Calculated properties

[DFT-r2SCAN] Ba3W2O9 (R-3c): net magnetic moment = 0.00 μB per atom
[DFT-r2SCAN] Ba2N (barium nitride) (No. 162): net magnetic moment = 0.11 μB per atom
[DFT-r2SCAN] Mg(HCO2)2 (No. 14): net magnetic moment = 0.00 μB per atom
[DFT-r2SCAN] VRe2 intermetallic (No. 164): net magnetic moment = 0.00 μB per atom